Computed values

When the (001) surface of MgZn2F6 (P42/mnm) (ending in ZnF2 over MgF2, from the bulk band edges) is calculated with r2SCAN meta-GGA, the CBM depth below vacuum is 2.53 eV.

When boron at the silicon position (BSi) in wurtzite silicon carbide is calculated with r2SCAN with HSE06 band edges, the acceptor level (0/-) above E_v is 0.16 eV and the acceptor level (0/-) below E_c is 3.00 eV. Measurements on SiC (6H, P63mc) find a defect level above the valence band of 0.39 eV (for B, acceptor, thermal ionisation). Measurements on SiC (phase not stated) find a defect level above the valence band of 350 meV (for B, acceptor, activation energy at low doping).

We ran r2SCAN with HSE06 band edges on a vacancy on the bismuth sublattice (VBi) in Ag3BiS3 (P2_1/c, monoclinic) (in the growth that favours it most) (remark: further charges may be stable) and found that its defect formation energy at the valence band maximum (q = +1) is 0.38 eV, its defect formation energy at the valence band maximum (q = -1) is 1.91 eV and its defect formation energy at the valence band maximum (q = -3) is 4.63 eV.

We ran r2SCAN meta-GGA on the (0001) Hf6CN2 surface (P-31m, trigonal) (terminated by 3 Hf, with CN2 beneath) and found that its out-of-plane displacement of outer hafnium atoms (positive away from the slab centre) is -0.04 Å.

We ran r2SCAN with HSE06 band edges on interstitial Ag in KAgO (I4/mmm) and found that its free-to-bound emission linewidth at 300 K (electron capture in charge state +1) is 0.30 eV.

When the (111) surface of B2 AuZn (Pm-3m) (ending in Zn over Au and, on the other side, ending in Au over Zn) is calculated with r2SCAN meta-GGA, the surface energy averaged over both terminations is 0.95 J m⁻² and the tensile surface stress averaged over both faces and all in-plane directions is 0.5 N/m.

When silicon at the zirconium position (SiZr) in baddeleyite (zirconia) is calculated with r2SCAN meta-GGA (remark: some electrons of Si_Zr(-2) may be the host's own), the double acceptor level (-/2-) above E_v is 4.20 eV.

We ran HSE06 hybrid DFT on a vacancy on the oxygen sublattice neighboring yttrium at the hafnium position (VO–YHf) in monoclinic hafnium oxide and found that its spin magnetic moment in the +1 charge state is 0 μB, its spin magnetic moment in the 0 charge state is 1 μB, its spin magnetic moment in the -1 charge state is 0 μB and its spin magnetic moment in the -2 charge state is 1 μB.

When the (111) CsCl-type barium selenide surface (terminated by half a plane of Ba, with Se beneath) is calculated with r2SCAN+rVV10, the half the trace of the surface stress tensor (tensile positive) is 0.6 N/m.

When the (100) surface of Zn2Ti3O8 (P4332) (ending in Zn over TiO4) is calculated with r2SCAN meta-GGA, the out-of-plane displacement of outer zinc atoms (positive away from the slab centre) is -0.69 Å.

We ran r2SCAN with HSE06 band edges on cobalt at the magnesium position (CoMg) in Mg3WN4 (Pmn2_1, orthorhombic) (site 4b at 0.25 0.33 0.5) and found that its double donor level (2+/+) above E_v is 0.39 eV, its double donor level (2+/+) below E_c is 4.44 eV, its donor level (+/0) above E_v is 1.43 eV, its donor level (+/0) below E_c is 3.40 eV, its acceptor level (0/-) above E_v is 3.67 eV and its acceptor level (0/-) below E_c is 1.16 eV.

When the (101) surface of alpha-YSF (P4/nmm) (ending in S over F, from the bulk band edges) is calculated with HSE06 hybrid DFT, the ionization potential is 6.83 eV.

When nitrogen at the sulfur position (NS) in KDyS2 (R-3m, rhombohedral) is calculated with r2SCAN+rVV10 with HSE06 band edges (remark: 4f levels left out), the acceptor level (0/-) above E_v is 0.81 eV and the acceptor level (0/-) below E_c is 2.41 eV.

When an indium substitutional neighboring an aluminum substitutional (InSi–AlSi) in silicon is calculated with HSE06 hybrid DFT, the spin magnetic moment in the 0 charge state is 0 μB, the spin magnetic moment in the -1 charge state is 1 μB and the spin magnetic moment in the -2 charge state is 0 μB.

We ran r2SCAN meta-GGA on the (100) surface of SrRhSi2 (P21/m) (ending in Sr over Si) and found that its work function Φ is 2.28 eV.

When the (100) C2H6K3O8P surface (P-1, triclinic) (terminated by half a plane of O, with H beneath) is calculated with r2SCAN+rVV10, the surface energy is 0.40 J m⁻².

When a silicon-on-magnesium antisite defect (SiMg) in orthorhombic magnesium silicon nitride (Pna2_1, orthorhombic) (in the growth that favours it most) is calculated with r2SCAN with HSE06 band edges, the defect formation energy at the valence band maximum (q = -4) is 25.15 eV.

When palladium diffusing interstitially in orthorhombic yttrium fluoride (Pnma, orthorhombic) (net charge 0) is calculated with r2SCAN meta-GGA, the migration barrier E_m in the [0 1 0] direction is 0.55 eV and the activation barrier for 3D migration (upper bound) is 1.00 eV.

When Si on Y's site next to interstitial H in cubic Y2O3 (Ia-3) is calculated with HSE06 hybrid DFT (remark: shallow levels aren't counted), the highest thermodynamically stable charge state is 2 e.

We ran r2SCAN with HSE06 band edges on a native germanium interstitial (Ge_{i}) in dicalcium germanide (Pnma, orthorhombic) and found that its zero-phonon line for electron capture in charge state 0 is 0.38 eV, its Franck-Condon shift d_FC for capture of an electron by a center of charge 0 is 0.15 eV, its emission peak energy for radiative electron capture in charge state 0 is 0.23 eV and its free-to-bound emission linewidth at 300 K (electron capture in charge state 0) is 0.21 eV.

We ran r2SCAN with HSE06 band edges on a native beryllium interstitial (Be_{i}) in SrBe3O4 (P-62c, hexagonal) and found that its zero-phonon line energy E_ZPL for capture of a hole by the defect with charge +1 is 3.45 eV, its d_FC (hole capture, initial charge state +1) is 2.11 eV, its PL peak position for radiative hole capture by the +1 charge state is 1.35 eV and its emission FWHM at 300 K for hole capture in charge state +1 is 0.92 eV.

We ran r2SCAN meta-GGA on a random substitutional alloy of (Ga0.625Sb0.375)2O3 (C2/m, monoclinic) (remark: The cell didn't keep the structure that is given, since its atoms moved up to 1.7 Å from their sites, so its values are those of a distorted form) and found that its mixing enthalpy is 69.9 meV atom⁻¹, its interaction parameter Ω is 0.745 eV per shared site, its density ρ is 5.83 g cm⁻³ and its relative excess volume V^E/V_Vegard is 3.6 %.

We ran r2SCAN meta-GGA on a random substitutional alloy of Zr2.5La2.5Si4 (P4_12_12, tetragonal) and found that its enthalpy of formation is -0.68 eV atom⁻¹.

When zirconium at the antimony position (ZrSb) in antimony sulfate (P2_1/c, monoclinic) (site 4e at 0.12 0.2 0.44) is calculated with HSE06 hybrid DFT, the donor level (+/0) above E_v is 4.14 eV, the donor level (+/0) below E_c is 1.44 eV, the acceptor level (0/-) above E_v is 4.75 eV and the acceptor level (0/-) below E_c is 0.83 eV.